hexagonal Rb₃Ga₂F₉ in P6₃/mmc by r2SCAN + spin-orbit coupling → valence-band spin splitting Δv 0.00 meV, valence-band linear Rashba/Dresselhaus spin-splitting coefficient 0.00 eV Å, conduction-band spin splitting 0.00 meV, spin-splitting strength α in the conduction band 0.00 eV Å
orthorhombic Sc₂Mg₃Cu₂ in Cmmm by r2SCAN → absorption cross section per unit volume of a small sphere in water from 400 to 700 nm 23 μm²/μm³, absorption cross section per unit volume of a small sphere in water from 700 to 1350 nm 3.2 μm²/μm³